Simulation summary

[Boltzmann equation in PBEsol] Zr3RhO (Cmcm), temperature: 300 (remark: without scattering by electrons; metallic, and in good metals electrons carry most of the heat; the lattice part leaves out scattering by electrons, so may be too high): isotropic average of κph at T = 300 K from the Peierls-Boltzmann equation at the PBEsol level = 5.13 W/m-K, lattice thermal conductivity along the least conductive direction at 300 K (BTE, PBEsol) = 4.21 W/m-K, ratio of highest to lowest directional lattice thermal conductivity at 300 K from the Boltzmann transport equation with PBEsol = 1.39
[Boltzmann equation in PBEsol] Cd5Se4S (I-4), temperature: 300: isotropic average of κph at T = 300 K from the Peierls-Boltzmann equation at the PBEsol level = 7.34 W/m-K, lattice thermal conductivity along the least conductive direction at 300 K (BTE, PBEsol) = 6.87 W/m-K, ratio of highest to lowest directional lattice thermal conductivity at 300 K from the Boltzmann transport equation with PBEsol = 1.10, mean relative phonon linewidth at 300 K (BTE, PBEsol) = 2.52 %, relative contribution of phonon coherences to the lattice thermal conductivity at 300 K (BTE, PBEsol) = 1.71 %